DFT (PBEsol) run on ordered Sc0.75In0.25N [I4/mmm, tetragonal], neutral Sc_In center, 32-atom cell, from the pure elements finished: E_f = -4.81 eV
DFT (PBE) run on ordered In0.5Ga0.5P0.5Sb0.5 [P3m1, trigonal], neutral Sb_P center, under -2.4% of biaxial strain in the (0001) plane (on the ordered crystal's own axes), 36-atom cell, from the pure elements finished: E_f = 0.69 eV